First-principles data

- Hg3SeTe2 (space group I-4m2): BEEF-vdW V/N 36 Å³/atom
- ZrNb2ReS8 (space group P3m1), +1.6% biaxial strain in the (0001) plane: r2SCAN+D3(BJ) V/N 20 Å³/atom
- PtSeS (space group P3m1): r2SCAN+D3(BJ) highest zone-center phonon frequency of the computed cell 324.7 cm-1, mixing energy relative to PtS2 and PtSe2 in the P-3m1 structure 11.00 meV atom⁻¹
- ordered Mg0.5Cd0.5O (space group R-3m), +2% biaxial strain parallel to (0001): MS2 E(ε) − E(0) 7.095 meV atom⁻¹, mean in-plane stress (negative in compression) 5.132 GPa